An ordered alloy formed by replacing 1 out of every 16 Cu atoms with Be in copper (Cu) [Fm-3m, #225] (neutral Im-3m Cu<sub>15</sub>Be cell, [110] uniaxial tensile loading, all other stresses relaxed to zero) was studied in r2SCAN meta-GGA, where its separation of the copper–beryllium neighbours most extended by the load at 10% applied tensile strain equals 2.830 angstrom.